Computed values

## F4HgIn (#2)
HSE06, on the structure from r2SCAN, of the electrons alone, at long wavelengths results
HSE06 birefringence: 0.237
n (HSE06): 1.606

## C2O2Tl (#12)
HSE06, on the structure from r2SCAN, of the electrons alone, at long wavelengths results
HSE06 birefringence: 0.481
n (HSE06): 1.926

## NaB2AsO6 (P-31c)
HSE06, on the structure from r2SCAN, of the electrons alone, at long wavelengths results
HSE06 birefringence: 0.204
n (HSE06): 1.691

## K2ZnBr4 (P21/m)
HSE06, on the structure from r2SCAN+rVV10, of the electrons alone, at long wavelengths results
HSE06 birefringence: 0.007
n (HSE06): 1.665

## C4CdMgN4S4 (#7)
HSE06, on the structure from r2SCAN, of the electrons alone, at long wavelengths results
HSE06 birefringence: 0.245
n (HSE06): 1.623

## B2KO6Sb (#148)
HSE06, on the structure from r2SCAN, of the electrons alone, at long wavelengths results
HSE06 birefringence: 0.174
n (HSE06): 1.637

## NaTa(BO3)2 (R-3c)
HSE06, on the structure from r2SCAN, of the electrons alone, at long wavelengths results
HSE06 birefringence: 0.242
n (HSE06): 1.759

## C4CdN4S4Zn (#5)
HSE06, on the structure from r2SCAN, of the electrons alone, at long wavelengths results
HSE06 birefringence: 0.199
n (HSE06): 1.501

## AsBe2Li2Sb (#156)
HSE06, on the structure from r2SCAN, of the electrons alone, at long wavelengths results
HSE06 birefringence: 0.100
n (HSE06): 3.265

## CCaF4LuN2Rb (#62)
HSE06, on the structure from r2SCAN, of the electrons alone, at long wavelengths results
HSE06 birefringence: 0.226
n (HSE06): 1.536

## BrCaClO4 (#5)
HSE06, on the structure from r2SCAN, of the electrons alone, at long wavelengths results
HSE06 birefringence: 0.263
n (HSE06): 1.675

## β-Zn2P2O7 (C2/m)
HSE06, on the structure from r2SCAN, of the electrons alone, at long wavelengths results
HSE06 birefringence: 0.027
n (HSE06): 1.714

## K4B10O15(OH)4 (C2/c)
HSE06, on the structure from r2SCAN, of the electrons alone, at long wavelengths results
HSE06 birefringence: 0.049
n (HSE06): 1.514

## zinc-blende InAs (F-43m)
HSE06, on the structure from r2SCAN+rVV10, of the electrons alone, at long wavelengths results
HSE06 birefringence: 0.000
n (HSE06): 3.456
experimental value: refractive index = 3.5 (approximate)

## BiO3Sc (#161)
HSE06, on the structure from r2SCAN, of the electrons alone, at long wavelengths results
HSE06 birefringence: 0.055
n (HSE06): 2.260

## AgCNS (#160)
HSE06, on the structure from r2SCAN, of the electrons alone, at long wavelengths results
HSE06 birefringence: 0.256
n (HSE06): 1.778

## Cd6Nb6O19Se2 (#122)
HSE06, on the structure from r2SCAN, of the electrons alone, at long wavelengths results
HSE06 birefringence: 0.022
n (HSE06): 2.289

## LiNaSb2Zn2 (#115)
HSE06, on the structure from r2SCAN+rVV10, of the electrons alone, at long wavelengths results
HSE06 birefringence: 0.004
n (HSE06): 3.682

## Be2CaCl6 (#8)
HSE06, on the structure from r2SCAN+rVV10, of the electrons alone, at long wavelengths results
HSE06 birefringence: 0.072
n (HSE06): 1.546

## Br3Cl2LaO4 (#12)
HSE06, on the structure from r2SCAN, of the electrons alone, at long wavelengths results
HSE06 birefringence: 0.510
n (HSE06): 1.964

## C4O4Zn (#12)
HSE06, on the structure from r2SCAN, of the electrons alone, at long wavelengths results
HSE06 birefringence: 0.484
n (HSE06): 1.866

## LiZnSb (F-43m)
HSE06, on the structure from r2SCAN+rVV10, of the electrons alone, at long wavelengths results
HSE06 birefringence: 0.000
n (HSE06): 3.695

## C2NaO6Sb (#148)
HSE06, on the structure from r2SCAN, of the electrons alone, at long wavelengths results
HSE06 birefringence: 0.386
n (HSE06): 1.850

## K2Sn(BO3)2 (R-3m)
HSE06, on the structure from r2SCAN, of the electrons alone, at long wavelengths results
HSE06 birefringence: 0.116
n (HSE06): 1.655